Simulation summary

Calculations on La₆Au₂CN in P2₁/c, no. 14 with DFT (r2SCAN) yield an average volume of lanthanum atoms by Bader partitioning of 24.8 Å³, an average volume of gold atoms by Bader partitioning of 39.3 Å³, an average volume of carbon atoms by Bader partitioning of 18.6 Å³ and an average volume of nitrogen atoms by Bader partitioning of 16.3 Å³. Calculations on strontium magnesium nitride (Sr₂MgN₂) in Ibam, no. 72 with hybrid DFT (HSE06) yield a calculated band gap of 2.03 eV. With r2SCAN+rVV10, we obtain for SbTeCl in P3m1, no. 156 a calculated band gap of 1.20 eV. Calculations on intermetallic Pd₈Zn₂Bi in C2/m, no. 12 with DFT (r2SCAN) yield an avg. Bader charge (Pd) of -0.22 e, an avg. Bader charge (Zn) of 0.54 e and an avg. Bader charge (Bi) of 0.65 e. With r2SCAN+rVV10, we obtain for C18H15Cl3CoN2 in P-1 an electric field gradient Vzz at Co of -4.37 ×10²¹ V/m², a η of the EFG at Co of 0.68, an abs(CQ) for Co of 44.4 MHz and a highest pure quadrupole resonance frequency of cobalt of 9.04 MHz. Calculations on manganese cobalt ruthenium arsenide (Mn₃Co₂RuAs₃) in Amm2, no. 38 with DFT (r2SCAN) yield a bulk modulus K of 133 GPa. With DFT (r2SCAN), we obtain for intermetallic Ca₁₂Cu₆Ga in Im-3, no. 204 an average volume of calcium atoms by Bader partitioning of 18.6 Å³, an average volume of copper atoms by Bader partitioning of 37.2 Å³ and an average volume of gallium atoms by Bader partitioning of 64.5 Å³. With DFT (r2SCAN), we obtain for Ag₃(PO₄)₂ in P1, no. 1 an electron effective mass mn* (density of states) of 2.6 mₑ, a NC (300 K) of 1e+20 cm⁻³, a spacing of the two lowest conduction bands in the spin channel of the CBM of 0.15 eV, a hole effective mass mh* of 2.8 mₑ, a hole density-of-states effective mass of 3.2 mₑ and an effective DOS Nv (T = 300 K) of 1.5e+20 cm⁻³. Calculations on NaCl-type ScBi with r2SCAN+rVV10 yield an absorption cross section per unit volume of a small sphere in water from 400 to 700 nm of 12 μm²/μm³ and an absorption cross section per unit volume of a small sphere in water from 700 to 1350 nm of 3.8 μm²/μm³. Calculations on Cd3TeO6 in R-3 with DFT (r2SCAN) yield a calculated smallest direct gap of 1.42 eV and a calculated SOC-corrected band gap of 1.39 eV. With DFT (r2SCAN), we obtain for lithium yttrium bismuth selenide (Li₄Y₃BiSe₈) in R-3m, no. 166 an avg. Bader charge (Li) of 0.91 e, an avg. Bader charge (Y) of 1.97 e, an avg. Bader charge (Bi) of 1.20 e and an avg. Bader charge (Se) of -1.34 e. With DFT (r2SCAN), we obtain for CdGaAsS in R3m, no. 160 a number of electrons in occupied 4d states per Cd atom of 10, a VBM-referenced center of mass of the occupied Cd 4d partial DOS of -8.33 eV, a number of electrons in occupied 4s states per Ga atom of 1.0, a VBM-referenced center of mass of the occupied Ga 4s partial DOS of -6.89 eV, a number of electrons in occupied 4p states per Ga atom of 1.8 and a number of electrons in occupied 4s states per As atom of 1.5. With r2SCAN+U, we obtain for Mg3Fe3(PO4)4 in P1 an elastic stiffness constant C11 of 209 GPa, an elastic stiffness constant C12 of 69.0 GPa, an elastic stiffness constant C13 of 68.5 GPa, an elastic stiffness constant C22 of 105 GPa, an elastic stiffness constant C23 of 33.6 GPa and an elastic stiffness constant C33 of 121 GPa. With hybrid DFT (HSE06), we obtain for zinc cobalt fluoride (ZnCo₃F₈) in C222, no. 21 a max. abs. magnetic moment per Co atom (within atomic spheres) of 2.67 μ_B. Calculations on MnH₂CPO₆ in C2/m, no. 12 with r2SCAN+U yield an average manganese spin moment with its induced spin polarisation included of 5 μ_B. With DFT (r2SCAN), we obtain for intermetallic ScFeZn in Imma, no. 74 an avg. Bader charge (Sc) of 1.44 e, an avg. Bader charge (Fe) of -0.69 e and an avg. Bader charge (Zn) of -0.75 e.